First-principles data

| compound | system | method | remark | ¹⁷O quadrupole coupling constant (C_Q) [MHz] | asymmetry parameter η of the electric field gradient tensor |
|---|---|---|---|---|---|
| low-density a-InGaZnO₄ model with ρ = 4.75 g·cm⁻³ | O atom (bonded to 1 In, 1 Ga and 2 Zn; to 1 In, 1 Ga and 1 Zn without the defect; 3.55 Å from the defect) at interstitial H (charge -1; as H on metal; nearest metals In at 1.8 Å, Ga at 2.8 Å, In at 3.1 Å, In at 3.1 Å and Zn at 3.2 Å) | r2SCAN | such values missed their lab check; a learned potential made the glass; usually not the lowest form at this charge; the sign means little, as η is near 1 | 3.12 | 0.95 |